Relaxed structures from a DFT study of the aqueous cleavage of the Mo-O bond of MoO2(OH)-OMoO2OH (a cluster model of MoO3) by HF; 3 further explicit waters

They can include metastable forms and fragments. Learned potentials proposed many of the starting structures.

The products' complex (1 F, 9 H, 2 Mo and 10 O atoms, singlet), relaxed in B3LYP-D4 in a continuum of water:
22
pbc="F F F"
O 0.491 -2.25 0.086
Mo -1.211 -2.38 0.344
O -1.699 -4.002 0.156
O -1.642 -1.851 2.069
O -2.099 -1.37 -0.896
Mo 0.16 1.599 2.279
O -0.294 0.163 3.135
O -1.039 1.911 1.085
O 1.674 1.307 1.473
F 0.318 3.068 3.456
O 1.177 0.844 -2.588
O 2.12 -0.304 -0.47
O -1.391 0.971 -1.476
H -1.148 -1.091 2.501
H 1.991 0.36 0.294
H -0.507 0.957 -1.907
H 1.258 0.315 -3.4
H 1.592 1.699 -2.792
H 1.502 -1.08 -0.273
H 1.784 0.144 -1.323
H -1.247 1.388 -0.596
H -1.79 -0.398 -1.157

The products' complex (1 F, 9 H, 2 Mo and 10 O atoms, singlet), relaxed in B3LYP-D4 in a continuum of water:
22
pbc="F F F"
O -0.668 -3.824 1.479
Mo -0.752 -2.233 0.838
O 0.334 -1.175 1.739
O -0.234 -2.232 -0.82
O -2.525 -1.524 0.878
Mo 1.553 1.757 -0.591
O 2.49 2.588 0.545
O 0.038 1.29 0.744
O 0.62 2.944 -1.349
F 2.881 1.411 -1.896
O 0.451 0.186 -1.831
O 2.333 -0.255 0.166
O -2.37 1.08 -0.058
H 0.249 -0.711 -1.452
H 1.745 -0.732 0.805
H -0.391 0.513 -2.187
H 0.15 0.449 1.271
H -2.453 1.067 -1.025
H 3.206 -0.193 0.588
H -3.159 -1.819 1.554
H -0.923 1.25 0.367
H -2.574 0.161 0.234

The reactants' complex (1 F, 9 H, 2 Mo and 10 O atoms, singlet), relaxed in B3LYP-D4 in a continuum of water:
22
pbc="F F F"
O -0.765 -2.994 0.263
Mo 0.902 -2.458 0.049
O 1.373 -1.459 1.382
O 1.928 -3.831 -0.011
O 1.059 -1.47 -1.576
Mo 0.592 0.142 -2.381
O 1.72 1.48 -1.854
O -1.028 0.55 -1.962
O 0.702 -0.022 -4.071
F -2.71 -1.824 1.003
O -1.976 0.602 0.494
O 0.141 0.91 1.844
O 1.31 2.82 0.251
H -2.326 -0.317 0.692
H -1.869 -2.351 0.698
H -1.135 0.743 1.092
H -1.652 0.599 -0.459
H 1.541 2.048 -0.996
H 0.89 2.192 0.888
H 0.63 0.05 1.764
H 0.649 3.513 0.096
H 0.023 1.077 2.793

The reactants' complex (1 F, 9 H, 2 Mo and 10 O atoms, singlet), relaxed in B3LYP-D4 in a continuum of water:
22
pbc="F F F"
O 1.199 -1.93 2.321
Mo 0.586 -1.317 0.861
O 1.02 -2.47 -0.304
O -0.942 -0.562 -0.616
O 1.704 0.128 0.469
Mo 2.135 1.425 -0.852
O 1.051 2.77 -0.704
O 1.985 0.706 -2.454
O 3.747 1.979 -0.633
F 0.01 -0.508 -3.165
O -1.409 1.952 0.195
O -0.569 0.234 2.067
O -1.296 -2.358 1.339
H -0.62 2.426 -0.155
H 0.838 0.014 -2.915
H -0.653 -0.616 -1.555
H -2.163 2.558 0.14
H -1.257 0.366 -0.467
H -1.926 -2.389 0.597
H -1.282 -0.113 2.628
H -1.199 -3.269 1.669
H -0.96 0.977 1.537
